## ZnSr4 (space group Pm-3m)
GGA-PBEsol results
lowest optical-branch frequency at the BZ center (negative for an imaginary mode): 35.61 cm-1
e-ph coupling constant: 0.589
electron MFP at 300 K: 5.944 nm

## Ag2FePd3 (space group P4/mmm)
GGA-PBEsol results
remark: doubtful: it relaxed to a cell whose proportions differ from the given one's by over 8%
lowest optical-branch frequency at the BZ center (negative for an imaginary mode): 69.78 cm-1

## AgCaSrP (space group F-43m)
AM05 results
lowest optical-branch frequency at the BZ center (negative for an imaginary mode): 89.89 cm-1

## ZnCuTiMg (space group F-43m), external pressure of 5 GPa
PET-OMat-S (machine-learned potential) results
lowest optical-branch frequency at the BZ center (negative for an imaginary mode): 136.4 cm-1